| Compound | System | Theory | Remark | Binding energy E_b of the rhodium 3d5/2 level with respect to the Fermi energy after calibration to one experimental line [eV] | Rh 3d5/2 binding energy shift relative to the substrate peak [eV] | Initial-state contribution to the Rh 3d5/2 core-level shift relative to the substrate peak [eV] | Final-state contribution to the Rh 3d5/2 core-level shift relative to the substrate peak [eV] |
|---|---|---|---|---|---|---|---|
| adsorbate-free Rh (111) facet | surface Rh atom (bonded to 9 Rh, and to S of the adsorbate; 0.1 Å above the adsorbate-free surface's top heavy atom; one of 2 alike) beside intact adsorbed EtSH, coverage 1.01 per nm² | r2SCAN ΔSCF on r2SCAN+rVV10 geometries | its lab check passed, but had no case like this; at best metastable, as a reacted form is lower | 307.10 | -0.12 | -0.28 | 0.16 |